First-principles data

According to SevenNet-l3i5 (machine-learned potential), cubic Cr6InP (space group Pm-3, cubic) has a bulk modulus of 307 GPa.
According to OFR2, tetragonal SnGeO4 (space group I-4m2, tetragonal) has a volume of 12.1 Å³ per atom.
According to r2SCAN+D3(BJ), PBr5 (space group P4/nmm) has a formation energy of -0.43 eV per atom. In experiments on PBr5 (Pbcm), the formation enthalpy is -276 kJ/mol (298 K, relative to white phosphorus).
At the SCAN+rVV10 level, monoclinic CaSiP2O8 (space group C2/c, monoclinic) (uniaxially strained by -2.4% along [001]) shows a calculated band gap of 6.46 eV.
According to v2-sregTM, tetragonal Mn2AlZn (space group P4/mmm, tetragonal) has a density of states within about 0.2 eV of the Fermi level of 0.454 states/eV per atom, a mean Fermi velocity of 3.384 10⁵ m/s, a spin polarisation near the Fermi level of -48.59 % and a largest spin moment on one atom of 2.368 μB.
At the PBEsol level, tetragonal InPt5Pd2 (space group I4/mmm, tetragonal) shows a formation energy of -0.20 eV per atom.
At the WC level, Ag2ZnGeSe3Te (space group Amm2) (remark: doubtful: it includes the strain energy of another functional's geometry) shows a formation energy of -0.12 eV per atom.
According to PET-MAD-S 1.6+D3(BJ) (machine-learned potential), tetragonal xenon(IV) fluoride (space group I4/m, tetragonal) has a shear modulus (Hill average) of 6.01 GPa, a Young's modulus (Hill average) of 16.14 GPa, an elastic constant C11 of 40.34 GPa, an elastic constant C12 of 13.40 GPa, an elastic constant C13 of 7.57 GPa and an elastic constant C33 of 23.80 GPa.
According to PBEsol, cubic antiperovskite Ca3GeO (+3% isotropic strain within the (001) plane) has a reflectance at 589 nm of 38.59 %, a refractive index at 589 nm of 3.320, an extinction coefficient at 589 nm of 1.721, a refractive index at 193 nm of 0.927 and an extinction coefficient at 193 nm of 1.606.
According to MACE-MPA-0 (machine-learned potential), monoclinic TiCo5 (space group Cm, monoclinic) has a formation energy of -0.05 eV per atom.
According to HSE06, C11b Cr2Al (space group I4/mmm) (at 2 GPa) has a volume of 12.1 Å³ per atom.
According to optB88-vdW, orthorhombic ScTiNi (space group Pnma, orthorhombic) has a density of states within about 0.4 eV of the Fermi level of 0.912 states/eV per atom.
At the PBEsol level, trigonal CrMo4Ni (space group P3m1, trigonal) shows a density of states within about 0.2 eV of the Fermi level of 1.182 states/eV per atom and a spin polarisation near the Fermi level of -1.33 %.
According to r2SCAN, MoNi4Cu (space group I422) has a reflectance at 589 nm of 58.97 %, a refractive index at 589 nm of 4.400, an extinction coefficient at 589 nm of 3.706, a refractive index at 193 nm of 1.352 and an extinction coefficient at 193 nm of 2.234.
At the PBEsol level, tetragonal Ru4CoAu4 (space group I4/mmm, tetragonal) (-1.2% isotropic strain within the (100) plane) shows a magnetic moment of 0.35 μB per atom.
According to AM05, Cs2KYBr6 (space group Fm-3m) has a calculated smallest direct gap of 4.284 eV.